- monoclinic HfO2, pair made of an O vacancy and a Nb-for-Hf substitution (V_{O}–Nb_{Hf}), on the O site with 3 Hf neighbours at a mean 2.08 Å, net spin 1 μB at charge -2 and 2 μB at charge -3, in a metastable form at charge -2: HISS (remark: a lower electronic state was found; the spin is unsure; such values missed their lab check) reorganization energy in charge state -2, from the optimized geometry of charge state -3 0.80 eV, Huang–Rhys factor in charge state -2, starting from the geometry of charge state -3 27, ħΩ (charge -2, -2/-3 configuration coordinate) 22 meV, reorganization energy in charge state -3, from the optimized geometry of charge state -2 1.05 eV, Huang–Rhys factor in charge state -3, starting from the geometry of charge state -2 33, ħΩ (charge -3, -2/-3 configuration coordinate) 26 meV
- Pd3B (Pnma), r2SCAN structure, axes c < a < b: LAK Sharvin conductance per unit area through the (111) plane 0.573 ×10¹⁵ S/m²
- N solute at the Σ9(114)[1-10] STGB in fcc Cu, one solute atom per 1.08 nm²: DFT-r2SCAN (remark: only its sign was checked against measurements; the fracture surfaces are metastable) Rice-Wang ΔW_sep per solute, most favorable free-surface site on either side of the fracture (< 0 embrittling) -1.05 eV, segregation-induced change in ideal work of fracture per unit area, solute at its most stable site on either fracture surface -0.16 J/m^2
- gas-phase dissociative ionization e⁻ + BF3(SMe2) → BF3 + Me2S⁺ + 2 e⁻: r2SCAN-D4//ωB97X-D3(BJ) (remark: not checked against measurements) 0 K thermochemical limit for the reaction 8.89 eV
- one Ta atom on suspended single-layer 1H-WSe2 with two adjacent Se2 double vacancies, each an empty column: HSE06+rVV10 on r2SCAN+rVV10 geometries (remark: not checked against measurements; leaving the opening costs more) permeation barrier across the sheet, referenced to the landing site 1.30 eV
- one H substituting for O in amorphous In-Ga-Zn oxide (In:Ga:Zn = 3:2:1): HISS (remark: a learned potential made the glass; not checked against measurements; in r2SCAN it would probably ionise first at some sites) standard deviation over sites of the lowest single-hop barrier, charge +1, from H on metal to a hydroxyl 0.55 eV, standard deviation among sites of the lowest barrier to a single H jump between cations, q = +1 0.82 eV
- low-density non-crystalline InGaZnO4 (mass density 5.24 g/cm³), O atom (bonded to 2 In and 2 Zn; 3.98 Å from the defect) at an O vacancy (charge 0; the missing O was bonded to 1 In, 2 Ga and 1 Zn; nearest metals Zn at 1.7 Å, Ga at 1.8 Å, Ga at 1.9 Å, In at 2.5 Å and Zn at 3.7 Å): LAK on r2SCAN geometries (remark: such values missed their lab check; a learned potential made the glass) ¹⁷O quadrupole coupling constant (C_Q) 2.41 MHz
- adsorbate-free α-Al2O3(0001), reaction Al(OCH3)2* + CH3OH(g) → Al(OCH3)3* + H* (on O) at a top Al atom (originally bonded to 3 O), 1.37 nm² cell: r2SCAN+rVV10 (remark: not checked against measurements) reaction energy of the ligand's uptake -2.44 eV
- gaseous SeS⁺, cation of: selenium monosulfide: ωB97M-V//ωB97X-D3(BJ) GS spin multiplicity 2
- Zn/Zr co-substituted AlN in the layered hexagonal phase, kept flat, with cation-site fractions of 12.5% and 12.5%, respectively, stress-free, one quasi-random Al36Zn6Zr6N48 cell: HSE06 on r2SCAN+rVV10 geometries (remark: this method missed its lab check) calculated band gap E_g (counting any defect levels) 2.12 eV
- dipolar dissociation (DD) channel e⁻ + CoCl(NH2) → Cl⁻ + [Co(NH2)]⁺ + e⁻ (gas phase): r2SCAN-D4//ωB97X-D3(BJ) (remark: not checked against measurements; an electronic state is unsure) 0 K thermochemical limit for the reaction 8.28 eV
- Cu2O(100) surface bearing 5.6 bridging OH groups per nm², representing the native oxide of copper, reaction Hf(NEtMe)4 → Hf(NEtMe)3* + NEtMe* (with further changes of bonds; Hf(NEtMe)4 = tetrakis(ethylmethylamido)hafnium), 1.43 nm² cell: HSE06-D3(BJ)//r2SCAN+rVV10 (remark: not checked against measurements; other bonds change too) reaction energy before product desorption, relative to the separated reactants, with the surface annealed -2.55 eV
- reaction ZrCl(NH2)(g) → Zr(NH2)(g) + Cl(g): B2GP-PLYP-D3(BJ)//ωB97X-D3(BJ) (remark: not checked against measurements; a ground state's spin is unsure; spin-contaminated) BDE(0 K) 5.23 eV
- gas-phase dissociation W(CO)5(NCMe) → W(CO)4(NCMe) + CO, NCMe: acetonitrile: r2SCAN-D4//ωB97X-D3(BJ) (remark: not checked against measurements) BDE(0 K) 1.95 eV
- gas-phase oxidative addition of CH3OH to Ir(acac) to form IrH(CH3O)(acac), acac: acetylacetonate: ωB97M-V//ωB97X-D3(BJ) (remark: this method missed its lab check on activation energies) activation enthalpy ΔH‡ at 298 K for the singlet pathway from isolated reactants -65.3 kJ mol⁻¹
- a Si dangling bond (backed by three Si) near the interface of ZrO2/SiO2 on Si(001), 0.7 Å into the Si from interface 4, the lower (001) face of Si against SiO2: HISS (remark: one site in one model; shallow levels aren't counted) stable charge state at the Si VBM 1 e, equilibrium charge state at E_F = E_C in Si -1 e
- the gas-phase ligand exchange MoO2I2 + BH3 → MoH(O)2I + BH2I: r2SCAN-D4//ωB97X-D3(BJ) (remark: not checked against measurements) enthalpy of reaction at 298 K 64.0 kJ mol⁻¹
- (CH3)3CNH2* → (CH3)3CNH* + H* on W(110): r2SCAN+rVV10//rev-vdW-DF2 (remark: not checked against measurements) reaction energy at infinite separation of the adsorbed species -1.02 eV
- splitting of Ti(HBr)(NH2)Br2* into Ti(NH2)Br2* + HBr* on the mixed nitrogen/titanium-terminated TiN(100) surface: harmonic transition-state theory on RPBE//rev-vdW-DF2 (remark: freeing the products takes more than this barrier; only an estimate, as no saddle converged; a reactant or product has no intact minimum) log10 k_f(200 °C) in s⁻¹ 12.2, log10 k_f(300 °C) in s⁻¹ 12.3, log10 k_f(400 °C) in s⁻¹ 12.4
- slab model of the tetragonal ZrO2 (100) surface (P42/nmc, free-standing, 8 cation layers), indexed on a 3.6 × 3.6 × 5.2 Å cell, with 3 × (O replaced by 2 F) on each face per 37 Å² cell: r2SCAN+rVV10 (remark: not checked against measurements; it may have no barrier to the lower form; only metastable) surface formation energy (mean of both faces, relative to the crystal and free HF and H2O at 0 K) -0.80 J/m^2, relative energy ΔE with the bulk m-phase (P21/c) and isolated HF and H2O at 0 K as reference states -171.4 meV per cation, E_rel with respect to the lowest minimum located for this film 59 meV per cation, size of the vacuum-level shift from one face to the other 0.12 eV
- SiO surface species on a Mo5Si3(110) slab with silicon termination: r2SCAN+rVV10//rev-vdW-DF2 (remark: the same calculation in rev-vdW-DF2 missed its lab check) binding energy to the surface (negative if bound) -2.62 eV, formation energy (gas-phase references: H2O, SiH4, H2) -0.87 eV
- O2_S in free-standing monolayer 1T-SnS2: DFT-HSE06 (remark: one charge is never the lowest in HSE06 (negative U); such values missed their lab check) (+2/+1) level relative to the valence band maximum 0.78 eV, (+2/+1) level's depth below the conduction band minimum 1.74 eV, absolute (+2/+1) transition level (vacuum level = 0) -6.66 eV, (+1/0) level relative to the valence band maximum 0.36 eV, (+1/0) level's depth below the conduction band minimum 2.17 eV, absolute (+1/0) transition level (vacuum level = 0) -7.08 eV
- AlH2(Me-amd) adsorbed on Al/Rh-terminated RhAl(110), Me-amd: N,N'-dimethylacetamidinate: detailed balance with unit sticking on RPBE//rev-vdW-DF2 (remark: the same calculation in rev-vdW-DF2 missed its lab check on binding energies) log10 of the thermal desorption rate constant k_des in s⁻¹ at 200 °C -8.8, log10 of the thermal desorption rate constant k_des in s⁻¹ at 300 °C -4.3, log10 of the thermal desorption rate constant k_des in s⁻¹ at 400 °C -1.1
- Ge-substituted GaAs (F-43m, 3.12% Ge occupancy on the As site, 6.9×10²⁰ cm⁻³), periodic array of neutral dopants, at the undoped r2SCAN lattice, no spin-orbit coupling: HSE06 on r2SCAN geometries (remark: not checked against measurements) rigid-band Fermi energy measured downward from the valence band edge of the dopant-free host at matched hole density 0.228 eV, N(E_F) of the undoped host with rigid bands at the same hole concentration 4.7e+21 per eV per cm³
- LaPdSn (P-62m), r2SCAN structure: DFT-r2SCAN Sharvin conductance per unit area through the (0001) plane 0.222 ×10¹⁵ S/m², Sharvin conductance per unit area through the (10-10) plane 0.105 ×10¹⁵ S/m², Sharvin conductance per unit area through the (11-20) plane 0.105 ×10¹⁵ S/m², Sharvin conductance per unit area through the (10-11) plane 0.209 ×10¹⁵ S/m²
- gaseous MeNO2, name: nitromethane: r2SCAN-D4//ωB97X-D3(BJ) (remark: not checked against measurements) anion vertical detachment energy 0.95 eV
- fluorinated bixbyite In2O3(111), with 3.4 F per nm², reaction In(NH3)* + 3 F* → In vacancy + InF3(NH3)(g) at a top In atom (originally bonded to 3 O and 3 F), 1.78 nm² cell: RPBE//r2SCAN+rVV10 (remark: not checked against measurements; a state may be metastable) E_des(etch product) 2.89 eV
- amorphous oxide with a metal composition of In:Ga:Zn = 2:3:1, Zn atom (bonded to 4 O; 3.45 Å from the defect) at an O vacancy (charge +2; the missing O was bonded to 2 Ga and 1 Zn; nearest metals Zn at 1.6 Å, Ga at 2.4 Å, Ga at 2.7 Å, Zn at 3.5 Å and Ga at 3.5 Å): LAK on r2SCAN geometries (remark: such values missed their lab check; a learned potential made the glass; the sign means little, as η is near 1) QCC C_Q for Zn-67 22.7 MHz
- reaction Ti(CH3CH(CH3)O)4(g) + 3/2 [AlH(CH3)2]2(g) → Al3Ti(s) + 4 CH3C(CH3)O(g) + 3/4 C2H4(g) + 2 H2(g) + 9/2 CH4(g): RPBE//rev-vdW-DF2 (remark: this method missed its lab check, putting depositions too far uphill) ΔE_elec of reaction 2.81 eV, reaction Gibbs energy at 200 °C with all gaseous species at partial pressures of 1 bar -3.24 eV, reaction Gibbs energy at 300 °C with all gaseous species at partial pressures of 1 bar -4.39 eV, reaction Gibbs energy at 400 °C with all gaseous species at partial pressures of 1 bar -5.51 eV
- P21/c monoclinic phase of ZrO2 with Mg dopants on 3.12% of cation sites and Mo co-dopants on 3.12%, stress-free, one quasi-random Zr30MgMoO64 cell: r2SCAN+rVV10 ⟨ε^S⟩, static relative permittivity 20.5, smallest principal static relative permittivity, strain-clamped 16.5, intermediate principal static dielectric constant at constant strain 21.5, largest principal static relative permittivity ε^S 23.3
- nitrogen-on-oxygen substitutional defect in amorphous indium-gallium-zinc oxide (In:Ga:Zn molar ratio of 1:2:1): DFT-HSE06 (remark: a learned potential made the glass; not checked against measurements, and a related check on crystals missed) site-to-site standard deviation of the +1/-1 thermodynamic transition level 0.23 eV, standard deviation over sites of the (+1/-1) transition level above the valence band maximum 0.24 eV
- intermediate of the gas-phase reaction HCl + Si(NH2)4 → NH3 + SiCl(NH2)3, singlet, whose only reacting bonds are the old Si-N and the new H-N; second reactant: a molecular model of an amino group; surface modeled: silicon nitride: r2SCAN-D4//ωB97X-D3(BJ) (remark: not checked against measurements) ΔH_298 with respect to the isolated reactants -46.3 kJ mol⁻¹